Calculated properties

single GaSe-type AlSe layer on a single HfSe₂ layer in parallel orientation and AbC AbbA registry, atomic planes listed from the bottom, A/B/C for anions, layers strained to share one in-plane unit cell by HSE06 on r²SCAN+rVV10 geometries (remark: not checked against measurements) → valence-band maximum (VBM) at Γ vs. vacuum above the slab -6.043 eV, fraction of the VBM probability density in layer 1 from the bottom 100 %, fraction of the VBM probability density in layer 2 from the bottom 0.00 %, CBM at M vs. vacuum (top surface) -4.777 eV, layer-projected weight of the conduction band minimum (CBM) on layer 1 from the bottom 100 %, layer-projected weight of the conduction band minimum (CBM) on layer 2 from the bottom 0.00 %